Calculated properties

When a (11-20) slab of Ba3As (No. 166) (9.2 Å slab) is calculated with HSE06, the density of states within about 0.2 eV of the Fermi level is 0.708 states/eV per atom.

When Cu5Pt6As (No. 71) is calculated with SevenNet-0 (machine-learned potential), the volume is 14.1 Å³ per atom.

When Co2LuY3Mg3 (No. 6) is calculated with HSE06, the density of states within about 0.4 eV of the Fermi level is 0.564 states/eV per atom and the energy of mixing from Mg3Y4Co2 and Mg3Lu4Co2 in the P2/m structure is -0.164 meV/atom.

We ran HSE06 on neutral V_{Tl} in Cr2Tl2BaO8 (No. 166) (cell size N_atoms = 26) and found that its calculated widest gap near the Fermi level is 2.577 eV, its calculated gap between filled and empty levels is 0.213 eV, its net spin moment of the cell is 1 μB and its largest spin moment on one atom is 0.336 μB.